Computed values

formula	symmetry	system	functional	result
trigonal InGaNBi	P3m1	-	HSE12s	bulk elastic modulus 37 GPa
trigonal Ti2ZrS3Se3	P3m1	-	rVV10	bulk elastic modulus 38 GPa
tetragonal Ru3TaGe2	P4/mmm	uniaxial strain ε = -0.8% along [001]	PBEsol	average transverse strain 0.313 %
trigonal ordered Ba0.5Ca0.5Si2	P-3m1	-	r2SCAN	N(E) within ~0.2 eV of EF 0.215 states/eV per atom; Drude plasma energy ħω_p averaged over directions 3.115 eV; ħω_p,ab 3.389 eV; bare c-axis plasma frequency ωp,c 2.476 eV; direction-averaged ρλ 34.32 10⁻¹⁶ Ω m²; bulk resistivity × MFP, basal plane 30.21 10⁻¹⁶ Ω m²